## BiNiO3 (P-1), temperature: 300
Boltzmann equation in r2SCAN+U results
remark: without scattering by spins
Tr(κph)/3 at 300 K from the phonon Boltzmann equation at the r2SCAN+U level: 3.20 W/m·K
minimum over directions of the lattice thermal conductivity κl at 300 K from Boltzmann transport using r2SCAN with a Hubbard U correction: 2.63 W/m·K
r2SCAN+U Boltzmann-transport phonon thermal conductivity anisotropy factor (highest/lowest direction) at T = 300 K: 1.47

## NaCuO2 (No. 12), temperature: 300
Boltzmann equation in r2SCAN+U results
Tr(κph)/3 at 300 K from the phonon Boltzmann equation at the r2SCAN+U level: 19.00 W/m·K
smallest principal value of the r2SCAN+U lattice thermal conductivity tensor at 300 K: 5.61 W/m·K
ratio of the largest to the smallest principal lattice thermal conductivity at 300 K in r2SCAN with a Hubbard U correction: 7.4
r2SCAN+U average phonon linewidth-to-frequency ratio at 300 K: 1.8 %
relative contribution of phonon coherences to the lattice thermal conductivity at 300 K (BTE, r2SCAN+U): 1.17 %